Simulation summary

| Crystal | Case | Method | Remark | Isotropic ¹¹⁵In hyperfine coupling [MHz] | Principal ¹¹⁵In hyperfine value (smallest in size) [MHz] | Principal ¹¹⁵In hyperfine value (middle in size) [MHz] | Principal ¹¹⁵In hyperfine value (largest in size) [MHz] |
|---|---|---|---|---|---|---|---|
| am-InGaZnO₄ | In atom (neighbours O at 2.07, 2.07, 2.08, 2.17 and 2.38 Å; nearest metal In at 3.20 Å; 3.88 Å from the defect) at interstitial H (charge 0; as H on metal; nearest metals Zn at 1.7 Å, Zn at 2.0 Å, Ga at 2.7 Å, Zn at 2.9 Å and In at 3.2 Å) | HSE06 on r²SCAN geometries | a learned potential made the glass; this method's Ga and In couplings were 30 to 70% too small in two measured radicals; the isotropic part lacks core polarization; this form is never the stable one in HSE06 | -28.9 | -28.0 | -29.0 | -29.7 |